TmNiIn4 [Cmcm] by r²SCAN → D_calc 8.87 g/cm³, formation energy ΔEcp relative to the most competing phases 32 meV per atom, DOS(EF) 0.25 per eV per atom
tetragonal sodium magnesium nitride (NaMgN) [P4/nmm, #129] by r²SCAN → D_calc 2.51 g/cm³, formation energy ΔEcp relative to the most competing phases 90 meV per atom, crystal binding energy relative to isolated atoms 2.97 eV per atom
MnPd5S [P4/mmm] by r2SCAN+rVV10 → D_calc 9.81 g/cm³, formation energy ΔEcp relative to the most competing phases -2 meV per atom, crystal binding energy relative to isolated atoms 4.47 eV per atom, DOS(EF) 0.37 per eV per atom
alpha-Cu(IO3)2 by r2SCAN+U+rVV10 → D_calc 5.43 g/cm³, formation energy ΔEcp relative to the most competing phases -57 meV per atom [lab value: density = 5.275 g/cm³ (α, monoclinic)]
SrAg3Sb2 [C2/m] by r²SCAN → D_calc 7.29 g/cm³, formation energy ΔEcp relative to the most competing phases 33 meV per atom, crystal binding energy relative to isolated atoms 2.99 eV per atom, DOS(EF) 0.25 per eV per atom
MoPd3 [R-3m] by r²SCAN → D_calc 11.51 g/cm³, formation energy ΔEcp relative to the most competing phases 54 meV per atom, crystal binding energy relative to isolated atoms 4.51 eV per atom, DOS(EF) 1.17 per eV per atom
hexagonal La-Au-Al compound La23AuAl72 [P-6m2, #187] by r²SCAN → D_calc 4.15 g/cm³, formation energy ΔEcp relative to the most competing phases 44 meV per atom, crystal binding energy relative to isolated atoms 4.11 eV per atom, DOS(EF) 0.33 per eV per atom
monoclinic titanium vanadium carbide (Ti5VC3) [C2/m, #12] by r²SCAN → D_calc 4.72 g/cm³, formation energy ΔEcp relative to the most competing phases 69 meV per atom, crystal binding energy relative to isolated atoms 6.35 eV per atom, DOS(EF) 0.51 per eV per atom
triclinic yttrium bismuth oxide (YBi3O6) [P1, #1], non-spin-polarized by r²SCAN → D_calc 7.76 g/cm³, crystal binding energy relative to isolated atoms 4.67 eV per atom
B2 AuZn [Pm-3m, #221] by r²SCAN → D_calc 13.95 g/cm³, formation energy ΔEcp relative to the most competing phases 9 meV per atom, crystal binding energy relative to isolated atoms 2.64 eV per atom, DOS(EF) 0.23 per eV per atom
AlSbI6 [P21/m] by r2SCAN+rVV10 → D_calc 3.81 g/cm³, formation energy ΔEcp relative to the most competing phases 74 meV per atom, crystal binding energy relative to isolated atoms 2.38 eV per atom [lab value: AlSbI6 (monoclinic): density = 4.39 g/cm³ (calculated from X-ray cell)]
orthorhombic hafnium zirconium nitride (HfZr2N) [C222_1, #20] by r2SCAN+rVV10 → D_calc 8.71 g/cm³, formation energy ΔEcp relative to the most competing phases 5 meV per atom, crystal binding energy relative to isolated atoms 6.94 eV per atom, DOS(EF) 0.34 per eV per atom
cubic hafnium zirconium oxide (Hf7ZrO16) [Fm-3m, #225] by r2SCAN0 → D_calc 10.35 g/cm³, formation energy ΔEcp relative to the most competing phases 67 meV per atom
triclinic Cs8Mg3Sn(SeO4)8·24H2O [P-1, #2] by r²SCAN → D_calc 3.00 g/cm³, formation energy ΔEcp relative to the most competing phases 24 meV per atom, crystal binding energy relative to isolated atoms 3.71 eV per atom
orthorhombic SiSe [Cmc2_1, #36] by r2SCAN+rVV10 → D_calc 3.64 g/cm³, formation energy ΔEcp relative to the most competing phases 47 meV per atom, crystal binding energy relative to isolated atoms 4.09 eV per atom
triclinic palladium mercury arsenide (PdHg8As15) [P1, #1] by r2SCAN+rVV10 → D_calc 7.88 g/cm³, crystal binding energy relative to isolated atoms 2.30 eV per atom, DOS(EF) 0.27 per eV per atom
Bi4InSe7 [P-3m1] by r2SCAN+rVV10 → D_calc 7.34 g/cm³, formation energy ΔEcp relative to the most competing phases 39 meV per atom, crystal binding energy relative to isolated atoms 3.08 eV per atom, DOS(EF) 0.63 per eV per atom
Sm3Pd7Ga4 [C2/m] by r²SCAN → D_calc 9.62 g/cm³, formation energy ΔEcp relative to the most competing phases 6 meV per atom, DOS(EF) 0.40 per eV per atom
tetragonal Dy-Cu-Ga compound DyCu2Ga2 [I4/mmm, #139] by r²SCAN → D_calc 8.49 g/cm³, formation energy ΔEcp relative to the most competing phases 14 meV per atom, DOS(EF) 0.46 per eV per atom
monoclinic Ba-Ag compound Ba6Ag5 [C2/m, #12] by r²SCAN → D_calc 5.25 g/cm³, crystal binding energy relative to isolated atoms 2.65 eV per atom, DOS(EF) 0.79 per eV per atom
NiV3O8 [P1] by r2SCAN+U → D_calc 4.12 g/cm³, formation energy ΔEcp relative to the most competing phases 51 meV per atom
tetragonal Ca-Pt compound Ca5Pt3 [I4/mcm, #140] by r2SCAN+rVV10 → D_calc 6.85 g/cm³, formation energy ΔEcp relative to the most competing phases 25 meV per atom, crystal binding energy relative to isolated atoms 4.49 eV per atom, DOS(EF) 0.30 per eV per atom
PrMg3Ru [P21/m], no spin by r²SCAN → D_calc 4.55 g/cm³, DOS(EF) 0.663 per eV per atom
cubic RhAsTe [P2_13, #198] by r2SCAN+rVV10 → D_calc 8.59 g/cm³, formation energy ΔEcp relative to the most competing phases -43 meV per atom, crystal binding energy relative to isolated atoms 4.35 eV per atom [lab value: RhAsTe (pyrite type, Pa-3): density = 8.66 g/cm³ (298 K, X-ray density)]